Simulation summary

r²SCAN+rVV10 run on clean TiN(100), surface Ti atom (bonded to 5 N, and to C of the adsorbate; 0.1 Å above the adsorbate-free surface's top heavy atom) beside intact adsorbed W(CO)6, coverage 0.86 per nm² finished: distance from Ti to its nearest bonded N neighbour = 2.15 Å, longest Ti-N bond distance = 2.21 Å, Ti–C bond length to the adsorbate = 2.13 Å